Computed values

1. α-cristobalite SiO$_2$(101) surface with 4.9 single silanol groups per nm², band of the O-H stretch of weakly hydrogen-bonded OH bonded to Hf and Si (mixed with the O-H stretch of hydrogen-bonded OH bonded to Si; one mode per cell) at the reacting site after the step O-HfCl3* + HCOOH → O-HfCl2(O2CH)* + HCl (earlier: HfCl4 binds at O-H and loses Cl as HCl), computational cell 1.6 nm² in area: PBEsol (remark: another conformer than in r2SCAN+rVV10; the product may have lower forms) average bond length for the stretching mode 0.996 Å